crystal; symmetry; system; method; distance from the N atom to its nearest neighbour, Al (charge 0) [Å]; displacement of the N atom from the lattice site (charge 0) [Å]
InAl3P4; P-43m; N on P's site, an ordered alloy; HSE; 1.99; 0.05